Computed values

transition-state theory on r2SCAN+rVV10 run on lone Pt adatom on 1.5% biaxially compressed Cu(110) (remark: not checked against measurements; the prefactor is assumed, and may be tenfold off) finished: surface exchange rate per path for the adatom at 25 °C = 1.3e+08 s⁻¹, surface exchange rate per path for the adatom at 100 °C = 9e+08 s⁻¹, surface exchange rate per path for the adatom at 250 °C = 8e+09 s⁻¹, surface exchange rate per path for the adatom at 400 °C = 2.7e+10 s⁻¹